Computed values

Si4O5N2/Si(001), Si dangling bond (backed by three Si, a centre of the Pb family) near the interface, 0.9 Å into the Si from interface 1, total charge 0, reaction: Si• + H2 → Si-H + H by LC-ωPBE (remark: one path at one site in one model; the released atom ends up bonded, not free; the same calculation in HSE06 missed its lab check) → back-reaction barrier, E_b,rev 0.56 eV
a Si dangling bond (backed by three Si) near the interface of SiO2 on Si(001), 0.7 Å into the Si from interface 2, total charge 0, reaction: Si-H → bare Si + H on a nearby anion by r2SCAN (remark: one path at one site in one model; the end is hardly a minimum; the same calculation in HSE06 missed its lab check) → back-reaction barrier, E_b,rev 0.01 eV, reaction energy, ΔE 2.34 eV
Si(111) with one H on each top Si atom, etch step (*Si)SiBr3 + HF(g) + H2O(g) → *SiH + H2O(g) + SiBr3F(g) (HF breaking the last Si-Si back bond, with H2O as the proton's relay), 1.15 nm² cell by RPBE//r2SCAN+rVV10 (remark: r2SCAN+rVV10 missed its lab check on barriers; a higher saddle may lie on the way; the saddle covers only a later part of the step; the saddle covers only part of the step) → backward barrier from the adsorbed product state 3.02 eV
α-cristobalite SiO2(101) with 4.9 Q3 silanols (single Si-OH) per nm², reaction O-Zr(NMe2)3* + H → O-Zr(NMe2)2* + HNMe2 (ligand's removal by a hydrogen atom; following O-H* + Zr(NMe2)4 → O-Zr(NMe2)3* + HNMe2; the grafted Zr is bonded to one O and one OH of the surface), 1.63 nm² cell by r2SCAN+rVV10 (remark: not checked against measurements; a lower path may exist; other bonds change too) → backward barrier from the adsorbed products 1.14 eV, overall energy barrier including desorption (largest rise from any state to a later one) 0.62 eV
missing O atom near the interface of amorphous Al2O3 with amorphous In3GaZn2O8, 0.6 Å into the amorphous In3GaZn2O8 from interface 2, total charge +1, reaction: H in the O vacancy → the vacancy + H on a nearby anion by HSE06 (remark: one path at one site in one model; the products have a lower arrangement; not checked against measurements) → back-reaction barrier, E_b,rev 0.74 eV, reaction energy, ΔE 0.83 eV
a regular Si-Si bond near the interface of SiO2 on Si0.75Ge0.25(001) strained to Si, 1.6 Å into the Si0.75Ge0.25 from interface 1, total charge 0, reaction: Si-Si + H2 → Si-H + H-Si by RPBE (remark: one path at one site in one model; not checked against measurements) → back-reaction barrier, E_b,rev 1.37 eV
near-interface Si dangling bond backed by three Si, Si2N2O on Si(001), 1.0 Å into the Si from interface 2, total charge 0, reaction: Si• + H2 → Si-H + H by r2SCAN (remark: one path at one site in one model; the released atom ends up bonded, not free; an end point may not be fully relaxed; the path dips below its end; the same calculation in HSE06 missed its lab check) → back-reaction barrier, E_b,rev 0.87 eV, reaction energy, ΔE -0.07 eV
bare tetragonal SrTiO3(001), SrO-ended, etch step *OH + *OH → *O + H2O(g) (H2O forming from OH and a neighbouring OH; once the site has reacted with 2 HBr), 1.21 nm² cell by r2SCAN+rVV10 (remark: not checked against measurements; a higher saddle may lie on the way; the initial surface may have a lower form; the product is barely a minimum; the saddle covers only a later part of the step; the saddle covers only part of the step) → backward barrier from the adsorbed product state 0.01 eV